{"compound": "SrNb2C2", "space_group": "P2/m", "system": "biaxially strained by +1% in the (010) plane", "method": "DFT (LDA)", "electronic density of states near the Fermi level (within about 0.2 eV) [states/eV per atom]": 0.592}